Computed values

Task: estimate the r²SCAN result for a metal with a share of the trapped electrons at an O vacancy holding one H (charge -1; with two electrons trapped on metals) in non-crystalline In–Ga–Zn oxide with [In]:[Ga]:[Zn] = 2:1:1 (remark: such values missed their lab check, which had only other elements; a learned potential made the glass; most sites may ionize in a larger cell; some sites aren't minima in HSE06; some sites include a lasting rearrangement of the glass; most sites are probably less stable than at charge +1).
Answer: average absolute quadrupolar coupling constant C_Q of In-115, 3 sites bonded to 4 O and 1 H 232 MHz and unsigned ¹¹⁵In QCC (C_Q), avg. of the 5 sites with In–O CN of 5 229 MHz